With DFT (r2SCAN), we obtain for Mg2Ag4ZnGa2 [C2/m] a formation energy per atom of -0.08 eV/atom.
Calculations on Ba2Au7Ga [P-4m2] with DFT (r2SCAN) yield a formation energy per atom of -0.53 eV/atom.
With DFT (r2SCAN), we obtain for BaAu3Al [Immm] a formation energy per atom of -0.65 eV/atom.
Calculations on L21 Ru2NbGa with DFT (r2SCAN) yield a formation energy per atom of -0.59 eV/atom.
With DFT (r2SCAN), we obtain for Pt2Cu3Zn [P21/m] a formation energy per atom of -0.27 eV/atom.
With DFT (r2SCAN), we obtain for VFe2Ni6 [C2/m] a formation energy per atom of -0.09 eV/atom.
Calculations on C13H17NO4 [P-1] with r²SCAN+rVV10 yield a formation energy per atom of -0.33 eV/atom.
With DFT (r2SCAN), we obtain for YMg2Rh [Cmcm] a formation energy per atom of -0.48 eV/atom.
With DFT (r2SCAN), we obtain for La3Ga2Si2 [C2/m] a formation energy per atom of -0.77 eV/atom.
With DFT (r2SCAN), we obtain for Hg2SiF8 [C2/m] a formation energy per atom of -2.40 eV/atom.
With r²SCAN+rVV10, we obtain for Y(OH)2Br [P21/m] a formation energy per atom of -2.23 eV/atom.
With DFT (r2SCAN), we obtain for RbIrF5 [C2/c] a formation energy per atom of -2.15 eV/atom.
With DFT (r2SCAN), we obtain for Sc8CoAg2 [Cm] a formation energy per atom of -0.08 eV/atom.
With DFT (r2SCAN), we obtain for CaRu2O6 [P-31m] a formation energy per atom of -1.66 eV/atom.
Calculations on ScAgIn [P63/mmc] with DFT (r2SCAN) yield a formation energy per atom of -0.39 eV/atom.
With DFT (r2SCAN), we obtain for MnRu3Ir12 [P4/mmm] a formation energy per atom of -0.09 eV/atom.